Simulation summary

Within RPBE, interfacial Co at coincident Cu(111)/Ru(0001) (one solute atom per 0.72 nm², matched at 13:12 surface cells, rotated by 16.1°, Ru strained by -2.7% and -2.7%) (remark: not checked against measurements; an idealized interface, with no sites tried inside the Ru) is found to have a minimum segregation energy over all sites, relative to a substitutional site in bulk Cu (negative if bound) of -0.22 eV.

Within r2SCAN, a Ga atom (bonded to 4 O and 1 H; to 5 O without the defect; 1.98 Å from the defect) at an O vacancy holding one H (charge +1; as H on metal; the missing O was bonded to 2 In and 2 Ga; nearest metals Ga at 1.8 Å, Ga at 2.1 Å, In at 2.5 Å, In at 2.5 Å and Zn at 3.2 Å) in amorphous oxide with a metal composition of In:Ga:Zn = 4:2:3 (remark: such values missed their lab check; a learned potential made the glass) is found to have a ⁷¹Ga QCC (C_Q) of 21.8 MHz and a η_Q of 0.73.

A vacancy on the nitrogen sublattice in beta-Si3N4 (charge -2, spin 1/2, on the N site with 3 Si at a mean 1.74 Å, about Cs symmetry, nucleus: Si with 3 N at 1.83 to 1.91 Å and 2 Si at 2.47 Å, with the most spin) was studied in DD-PBE0 on HSE06 geometries (remark: the isotropic part lacks core polarization), where its isotropic HFCC of ²⁹Si equals -540 MHz and its b(²⁹Si) (A∥ = a + 2b) equals -17.0 MHz.

Within HISS, Al on Zn's site next to a vacancy of O in InGaZnO4 [P2/m] (with its cations ordered, on the O site with 3 In + 1 Zn neighbours at a mean 2.12 Å, net spin 0 μB at charge +3 and 1 μB at charge +2) (remark: one charge is never the lowest (negative U); the pair isn't bound at some charges; such values missed their lab check) is found to have a vertical photoionization energy for electron emission from charge state +2 of 1.96 eV and a classical (Franck-Condon) emission energy for radiative hole capture at charge +2 of 2.08 eV.

Within r2SCAN-D4//ωB97X-D3(BJ), the exit-channel complex of the gas-phase Si(CH3)3(OCH3) + Si(O)(OSiH3)3 → Si(CH2)(CH3)2(OCH3) + Si(OH)(OSiH3)3 reaction (doublet; second reactant: a molecular model of a non-bridging oxygen, which is an Si-O radical; surface modeled: silica) (remark: not checked against measurements) is found to have a ΔH(298 K) relative to separated reactants of -128.8 kJ/mol.

Within RPBE ΔSCF on r2SCAN+rVV10 geometries, a C atom (in C12H13Ru; bonded to H, 2 C and Ru, and to Ru of the surface) of reacted (benzene)(1,3-cyclohexadiene)ruthenium (split into C12H13Ru (on Al and Ru) and H (on Ru)) on bare RuAl(110) (coverage 1.00 per nm²) (remark: its lab check passed, but had no case like this; other products may be lower) is found to have a C 1s core-level binding energy relative to E_F (calibrated against one experimental peak) of 284.68 eV.

Within r2SCAN, interstitial N at the coincidence interface of C54 TiSi2(001) with Ru(0001) (one solute atom per 0.79 nm², matched at 1:3 surface cells, rotated by 29.9°, Ru strained by 2% and 1.4%, with a the shortest axis and c the longest) (remark: this method missed its lab check; an idealized interface, with no sites tried inside the Ru; the conductor would break within itself first) is found to have a Rice-Wang embrittlement energy per solute atom, signed negative for embrittlers and positive for cohesion enhancers, solute ending up on the TiSi2 fracture surface of -1.94 eV and an areal change in work of separation caused by the solute (negative if embrittling), solute on the TiSi2 fracture surface of -0.40 J/m2.

Within HSE06+rVV10 on r2SCAN+rVV10 geometries, Ga (single atom) / free-standing pristine 1L 1H-MoS2 (remark: not checked against measurements) is found to have an E_b for penetration through the sheet, from the landing site of 4.73 eV.

Within r2SCAN, a single NbOBr2 sheet adopting the NbOI2 crystal structure (at +4% biaxial strain, in a form with the cell's two metals shifted opposite ways, on the polar form's lattice) (remark: not checked against measurements) is found to have an energy relative to the polar phase of 20.91 meV per 8-atom cell.

Within LAK on r2SCAN geometries, InAs (F-43m) with Be on 1.56% of the In sites (2.8×10²⁰ cm⁻³) (periodic array of neutral dopants, at the undoped r2SCAN+rVV10 lattice, no spin-orbit coupling) (remark: not checked against measurements) is found to have a number of free holes contributed by each dopant atom of 1.

Within CCSD(T)//ωB97X-D3(BJ), the gas-phase dissociation SeMeBr → SeBr + CH3 (remark: not checked against measurements) is found to have a bond dissociation energy at 0 K of 2.54 eV.

Within r2SCAN, interstitial O in a non-crystalline In-Ga-Zn mixed oxide (In:Ga:Zn = 5:1:6 by moles of metal) (charge 0, as a peroxide ion, with O bonded to In at 2.24 Å, In at 2.31 Å, Zn at 2.42 Å, and O bonded to In at 2.20 Å, In at 2.31 Å, In at 2.35 Å) (remark: a learned potential made the glass) is found to have a bond length d(O-O) of 1.483 angstrom, a largest harmonic vibrational wavenumber with only the defect atoms free to move of 872 cm⁻¹ and a mean q_Bader of that O of -0.71 e.

Within r2SCAN+rVV10, SiH3(NMe2) adsorbed on bare wurtzite ZnO(10-10) (coverage 0.75 per nm², intact) (remark: at best metastable, as a reacted form is lower in r2SCAN+rVV10) is found to have an E_def,surf of 0.42 eV, a distortion energy of the adsorbate, E_dist,ads of 1.27 eV, an interaction energy of the deformed adsorbate and surface of -3.21 eV and a nonlocal dispersion contribution to the adsorption energy of -0.40 eV.

Within HSE06, a pair of substitutional N atoms on adjacent top and bottom S sites in freestanding monolayer 2H-WS2 (remark: such sites, shapes and spins missed their lab check) is found to have a total spin moment, charge state 0 of 0.0 μ_B, a total spin moment, charge state -1 of 1 μ_B and a total spin moment, charge state -2 of 0.0 μ_B.

the surface reaction Al(C2H5)3I* + ScI2* ⟶ Al(C2H5)2I* + Sc(C2H5)I2* on the Al/Sc-terminated Al3Sc(111) slab was studied in rev-vdW-DF2 (remark: this method missed its lab check; the saddle is only one stage's, and another may be higher; DFT didn't follow the whole path), where its activation energy relative to the separately adsorbed reactants equals 0.40 eV.

an O vacancy near the interface of amorphous HfO2 on amorphous InGaZn4O7 (6.7 Å into the amorphous InGaZn4O7 from interface 1, total charge +1, reaction: H in the O vacancy → the vacancy + H on a nearby anion) was studied in r2SCAN + harmonic transition-state theory (remark: one path at one site in one model; the products have a lower arrangement; only H's modes are counted; no tunnelling; not checked against measurements), where its reverse-rate isotope ratio, H over D, at T = 125 °C equals 4.5 and its reverse-rate isotope ratio, H over D, at T = 400 °C equals 2.5.

Within ωB97M-V/SMD//B3LYP-D4 with no outer waters, the aqueous [Zn(N2H4)(H2O)5]²⁺ ion (octahedral, singlet, ligand bound by 1 amine N; ligand, in any protonation state: hydrazine) is found to have an ε_HOMO of -10.352 eV, an E_LUMO (possibly a diffuse state) of 0.412 eV, a continuum solvation energy of -872.9 kJ/mol and a total dipole moment (COM origin) of 5.05 D.

CaZnPb [P63/mmc] (r2SCAN structure) was studied in HSE06, where its ⟨v_F⟩ equals 6.80 ×10⁵ m/s.

Within transition-state theory on HSE06-D3(BJ)//r2SCAN+rVV10, the etch step (*O)2SiF2 + FNO(g) → (*O)SiF3 + *ONO (FNO breaking the Si-O back bond; once the site has reacted with 1 HF) on a-SiO2 with 4.1 surface OH sites per nm² (at the Si that starts bonded to F at 1.57, F at 1.58, O at 1.60 and O at 1.61 Å, whose 1.61 Å bond breaks, 1.45 nm² cell) (remark: r2SCAN+rVV10 missed its lab check on barriers; a lower path may exist; one patch of a glass that a learned potential made; one site of one small amorphous model; the surface is metastable, as it has a lower form) is found to have a log10(r/s⁻¹) for barrier crossing per vacant site from the gas at 1 Torr and 25 °C of -2.3, a log10(r/s⁻¹) for barrier crossing per vacant site from the gas at 1 Torr and 250 °C of -0.7, a log10(r/s⁻¹) for barrier crossing per vacant site from the gas at 1 Torr and 600 °C of 0.3, a log10 of the rate constant in s⁻¹ for reaction from the adsorbed state at 25 °C of 1.6, a log10 of the rate constant in s⁻¹ for reaction from the adsorbed state at 250 °C of 5.8 and a log10 of the rate constant in s⁻¹ for reaction from the adsorbed state at 600 °C of 8.0.

Within PBEsol (partly with r2SCAN force constants) + T-matrix and Boltzmann transport, Be on Al's site in zinc-blende AlAs [F-43m] (charge -1, no free-carrier scattering, 1e20 defects/cm³) (remark: the same calculation in r2SCAN missed its lab check on dopants that give free carriers; the defect's scattering is probably a little low) is found to have a mean phonon-defect scattering rate τ⁻¹ at a frequency of 0.5 THz of 0.0019 ns⁻¹, a mean phonon-defect scattering rate τ⁻¹ at a frequency of 1 THz of 0.043 ns⁻¹, a mean phonon-defect scattering rate τ⁻¹ at a frequency of 1.5 THz of 0.35 ns⁻¹, a mean phonon-defect scattering rate τ⁻¹ at a frequency of 2 THz of 2.4 ns⁻¹, a mean phonon-defect scattering rate τ⁻¹ at a frequency of 3 THz of 28 ns⁻¹ and a mean phonon-defect scattering rate τ⁻¹ at a frequency of 4 THz of 28 ns⁻¹.

Within RPBE//rev-vdW-DF2, the reaction Ir(EtCp)(chd)* → Ir(chd)* + (EtCp)* on Ir(111) (chd: 1,3-cyclohexadiene) (remark: DFT didn't follow the whole path; the saddle is mainly another motion than the bond's breaking) is found to have a transition-state level on the energy profile, with the gas-phase reactant as zero of 1.61 eV.

the gas-phase reaction WO2I → WOI + O was studied in ωB97M-V//PBE0-D3(BJ) (remark: not checked against measurements), where its reaction enthalpy at 298 K equals 666.0 kJ/mol.

Off-center N on Rh's site in cubic RhSi [P213] was studied in RPBE + defect scattering theory (remark: not checked against measurements; only the initial slope, as a whole at.% may add far less; a host atom left its site as it relaxed), where its Δρ_0/c in the dilute limit equals 449 μΩ cm per at.%.

Within ωB97M-V//PBE0-D3(BJ), the gas-phase reaction ZrCp2Cl2 + H2O → ZrCp2Cl(OH) + HCl (remark: not checked against measurements) is found to have a reaction enthalpy at 298 K of 48.4 kJ/mol, a Gibbs free energy change of the reaction at 298 K and 1 bar of 47 kJ/mol, a Gibbs free energy change of the reaction at 500 K and 1 bar of 46 kJ/mol and a Gibbs free energy change of the reaction at 700 K and 1 bar of 44 kJ/mol.